Relaxed structures from a DFT study of the aqueous oxidation of the Si-Si bond of SiH(SiH3)F-SiH3 (a cluster model of silicon) by H2O2 with F⁻; 3 further explicit waters, its parts already together, multistep oxidation

They can include metastable forms and fragments. Learned potentials proposed many of the starting structures.

The reactants' complex (2 F, 15 H, 5 O and 3 Si atoms, charge -1, singlet), relaxed in B3LYP-D4 in a continuum of water:
25
pbc="F F F"
F -0.03 -0.202 3.832
Si -0.391 0.112 2.231
Si 1.596 -0.408 1.088
Si -1.031 2.369 2.184
O -2.371 -0.009 -0.523
O -1.118 0.616 -0.193
F 0.123 0.464 -2.345
O -1.593 -2.578 -0.616
O 2.395 1.734 -2.581
O 0.268 -2.11 -2.544
H -1.499 -0.838 1.985
H 2.679 -0.691 2.07
H 2.032 0.733 0.245
H 1.433 -1.605 0.223
H -0.862 2.989 3.53
H -0.186 3.131 1.229
H -2.456 2.519 1.792
H -2.138 -0.981 -0.512
H -0.593 0.58 -1.074
H -0.873 -2.485 -1.294
H -1.136 -2.803 0.208
H 2.799 1.695 -1.702
H 1.532 1.25 -2.476
H 0.263 -1.111 -2.498
H 1.157 -2.37 -2.258

The products' complex (2 F, 15 H, 5 O and 3 Si atoms, charge -1, singlet), relaxed in B3LYP-D4 in a continuum of water:
25
pbc="F F F"
F 1.922 0.211 0.903
Si 0.553 -0.9 0.557
Si 2.025 -2.682 0.993
Si 1.577 0.377 -2.022
O -2.099 0.88 -1.32
O 0.454 -0.32 -1.027
F -0.804 -1.994 0.28
O 1.128 2.848 1.257
O -1.572 2.867 0.498
O -3.385 -1.234 -0.024
H -0.255 -0.171 1.563
H 1.477 -4.03 0.672
H 3.291 -2.526 0.223
H 2.406 -2.7 2.436
H 1.024 0.309 -3.396
H 2.86 -0.364 -1.974
H 1.812 1.798 -1.674
H -2.69 0.221 -0.892
H -1.228 0.431 -1.319
H 0.185 2.824 0.977
H 1.443 1.93 1.141
H -2.095 2.661 1.287
H -1.794 2.146 -0.146
H -2.482 -1.574 0.165
H -3.753 -1.008 0.843

An intermediate (2 F, 15 H, 5 O and 3 Si atoms, charge -1, singlet), relaxed in B3LYP-D4 in a continuum of water:
25
pbc="F F F"
F 2.071 0.754 3.594
Si 0.962 0.395 2.302
Si -0.173 2.451 2.335
Si 2.592 -0.006 0.657
O 0.347 -1.149 -2.866
O -0.824 -1.96 -2.631
F -0.305 -0.029 0.869
O -0.555 -2.512 -0.042
O -0.541 1.055 -1.586
O -2.894 -0.073 -2.621
H 0.366 -0.768 3.008
H -1.631 2.259 2.579
H -0.045 3.141 1.02
H 0.325 3.398 3.374
H 3.991 0.14 1.151
H 2.465 -1.382 0.097
H 2.43 0.937 -0.485
H 0.098 -0.281 -2.433
H -0.455 -1.608 0.347
H -3.58 -0.33 -1.986
H 0.286 -2.957 0.141
H -0.467 0.737 -0.657
H -1.469 0.863 -1.842
H -0.716 -2.236 -1.672
H -2.278 -0.841 -2.654

An intermediate (2 F, 15 H, 5 O and 3 Si atoms, charge -1, singlet), relaxed in B3LYP-D4 in a continuum of water:
25
pbc="F F F"
F -1.682 0.941 3.33
Si -0.606 0.679 1.965
Si -0.321 -1.597 2.487
Si -2.313 1.337 0.471
O 1.884 0.072 0.829
O 0.554 0.459 0.395
F 0.958 2.214 -1.151
O 2.392 -1.976 -0.889
O 0.359 0.875 -3.468
O -0.114 -1.28 -1.743
H 0.382 1.666 2.471
H 0.133 -2.428 1.339
H -1.609 -2.177 2.965
H 0.659 -1.796 3.594
H -3.509 0.476 0.694
H -2.734 2.739 0.76
H -1.98 1.264 -0.976
H 2.099 -0.683 0.215
H 0.77 1.447 -0.438
H 3.077 -1.74 -1.533
H 1.534 -1.853 -1.366
H 0.56 1.455 -2.7
H -0.441 1.253 -3.863
H -0.011 -0.611 -2.458
H -0.042 -0.737 -0.93
